DFT results

| compound | space group | functional | ΔHf [eV per atom] |
|---|---|---|---|
| BeCd₃Te₄ | I4̄2m, tetragonal | LAK | -0.54 |